{"formula": "CoAgCu₄", "sg": "#99", "xc": "PET-OMat-S (machine-learned potential)", "C44 [GPa]": 67.41, "Poisson's ratio (Voigt–Reuss–Hill average)": 0.349, "polycrystalline longitudinal sound velocity [km s⁻¹]": 4.626, "vt (polycrystal) [km s⁻¹]": 2.225, "Debye temperature from elastic constants [K]": 319.2}
{"formula": "SrNiCu₂", "sg": "#160", "xc": "PET-OMat-S (machine-learned potential)", "C44 [GPa]": 12.97, "Poisson's ratio (Voigt–Reuss–Hill average)": 0.308, "polycrystalline longitudinal sound velocity [km s⁻¹]": 4.032, "vt (polycrystal) [km s⁻¹]": 2.125, "Debye temperature from elastic constants [K]": 263.0}
{"formula": "ZrCo₆Si₆", "sg": "#191", "xc": "MACE-MPA-0 (machine-learned potential)", "C44 [GPa]": 90.63, "Poisson's ratio (Voigt–Reuss–Hill average)": 0.277, "polycrystalline longitudinal sound velocity [km s⁻¹]": 7.273, "vt (polycrystal) [km s⁻¹]": 4.038, "Debye temperature from elastic constants [K]": 584.0}
{"formula": "SiGe₄C₃", "sg": "#121", "xc": "GFN1-xTB (tight binding)", "C44 [GPa]": 82.92, "Poisson's ratio (Voigt–Reuss–Hill average)": 0.268, "empirically estimated Vickers hardness [GPa]": 10.26, "polycrystalline longitudinal sound velocity [km s⁻¹]": 6.630, "vt (polycrystal) [km s⁻¹]": 3.734, "Debye temperature from elastic constants [K]": 500.4}